Calculated properties

| Crystal | Case | Functional | Remark | Gallium-71 quadrupolar coupling C_Q [MHz] | η (EFG) |
|---|---|---|---|---|---|
| amorphous In-Ga oxide (In:Ga = 1:5) | Ga atom (bonded to 5 O; 3.11 Å from the defect) at an O vacancy (charge 0; the missing O was bonded to 3 Ga; nearest metals Ga at 1.4 Å, Ga at 1.7 Å, Ga at 2.8 Å, Ga at 3.1 Å and Ga at 3.3 Å) | r2SCAN | such values missed their lab check; a learned potential made the glass; includes a lasting rearrangement of the glass | 8.8 | 0.54 |